The 12 non-hydroxyl O atoms (those within 4 Å of the defect) at interstitial H (charge +1; as a hydroxyl; nearest metals Ga at 2.3 Å, Zn at 2.4 Å, Zn at 2.5 Å, Ga at 2.6 Å and Zn at 3.2 Å) in amorphous InGaZnO4 quenched at 3 K/ps was studied in DFT-r2SCAN (remark: not checked against measurements; a learned potential made the glass; without the cell's charged background, about 0.2 eV higher per unit of positive charge), where its average initial-state O 1s core-level binding energy shift relative to the same atoms in the defect-free structure equals 0.01 eV.